Simulation summary

We ran DFT-PBE on Sr2TiNbO6 (P4/mmm) (on the lattice of Sr2ZrNbO6) (remark: doubtful: the k-mesh, or the interpolation on it, may be too coarse) and found that its near-Fermi-level density of states (DOS, window half-width ≈ 0.2 eV) is 0.243 states/eV per atom.

We ran DFT-PBE on MgCu3O4 (Pm) and found that its near-Fermi-level density of states (DOS, window half-width ≈ 0.2 eV) is 0.779 states/eV per atom.

When ZnCoPb2S4 (P4/mmm) is calculated with PBE+U (remark: doubtful), the magnetic moment is 0.14 μ_B/atom.

When ScGe2SbTe5 (P3m1) (at 1 GPa) is calculated with DFT-HSE06 (remark: doubtful: the step to a band edge, which was taken from another method's bands, may not hold here), the calculated direct band gap is 0.561 eV.

When ordered W0.25Mo0.75 (P2/m) (+4.5% uniaxial strain along [100], other dimensions held) is calculated with rVV10, the calculated electronic band gap is 0.00 eV.

When BiPtRhNa (F-43m) is calculated with DFT-PBE, the calculated electronic band gap is 0.00 eV.

When NiPtCoFe (Pmmm) (at 4.5 GPa) is calculated with DFT-PBE, the maximum first-shell bond length around cobalt is 2.597 Å and the volume change is -2.078 %.

When AlIn5P6 (P-4m2) (+2.4% uniaxial strain along [001]) is calculated with LAK, the CBM effective mass is 0.13 m_0.